Calculated properties

According to RPBE ΔSCF on r2SCAN+rVV10 geometries, a C atom (bonded to O and Co; one of 6 alike) of gaseous dicobalt hexacarbonyl tert-butylacetylene (CCTBA) (isolated molecule) has a core-level C 1s binding energy (from the vacuum level, calibrated to one measured line) of 292.82 eV and a core-level C 1s binding-energy shift (relative to C bonded to 4 H in gaseous CH4) of 1.98 eV.